Simulation summary

Ge3Si3SeN7 (#1), intermediate pair configuration by DFT-PBEsol -> minimum Se–Se separation 4.713 Å
In6Te7Se (#6), intermediate pair configuration by r2SCAN+D3(BJ) -> minimum Se–Se separation 4.249 Å